DFT results

According to DFT-PBE, rhombohedral Ti₂ScB₂N₂ (R3̄m) has a modulus of rigidity of 203 GPa and a modulus of elasticity of 477 GPa. At the r2SCAN+rVV10 level, calcite-type magnesium carbonate shows a modulus of rigidity of 74 GPa and a modulus of elasticity of 185 GPa. Measurements on MgCO3 (R-3c) find a shear modulus of 68 GPa (magnesite, single crystal, 298 K, isotropic average) and a Young's modulus of 169.7 GPa (magnesite). According to r2SCAN+rVV10, rhombohedral Tl₂Sb₂S (R3m) has a modulus of rigidity of 12 GPa and a modulus of elasticity of 31 GPa. At the r2SCAN+rVV10 level, orthorhombic Cr₅As₃ (Pnma) shows a modulus of rigidity of 30 GPa and a modulus of elasticity of 82 GPa. According to DFT (r2SCAN), monoclinic MgGeO₄H₂ (Pm) has a modulus of rigidity of 103 GPa and a modulus of elasticity of 248 GPa. At the DFT (r2SCAN) level, PbTaSe2 (P-6m2) shows a modulus of rigidity of 24 GPa and a modulus of elasticity of 64 GPa. At the DFT (r2SCAN) level, tetragonal AlYSi (I4₁md) shows a modulus of rigidity of 62 GPa and a modulus of elasticity of 151 GPa. According to DFT-PBE, tetragonal Ir₃Ni₄Re (P4̄m2) has a modulus of rigidity of 131.4 GPa and a modulus of elasticity of 342 GPa. According to DFT (r2SCAN), L10 GaMn has a modulus of rigidity of 69 GPa and a modulus of elasticity of 168 GPa. According to r2SCAN+rVV10, orthorhombic lead bismuth oxyiodide (PbBiO₂I) (Cmcm) has a modulus of rigidity of 27 GPa and a modulus of elasticity of 68 GPa. At the DFT-PBE level, tetragonal Rh₄BaB₄ (P4₂/n) shows a modulus of rigidity of 76 GPa and a modulus of elasticity of 200 GPa. At the r2SCAN+rVV10 level, Tl2S (P-3m1) shows a modulus of rigidity of 9 GPa and a modulus of elasticity of 23 GPa. According to DFT (r2SCAN), tetragonal Sn₂PtFeTa₂ (P4̄m2) has a modulus of rigidity of 81 GPa and a modulus of elasticity of 211 GPa. According to DFT-PBE, α-cerium trialuminide (P6₃/mmc) has a modulus of rigidity of 45 GPa and a modulus of elasticity of 112 GPa. According to DFT (r2SCAN), RbNbOCl4 (P4) has a modulus of rigidity of 12 GPa and a modulus of elasticity of 29 GPa. At the DFT (r2SCAN) level, tetragonal Ni₂KGe₂ (I4/mmm) shows a modulus of rigidity of 9 GPa and a modulus of elasticity of 24 GPa.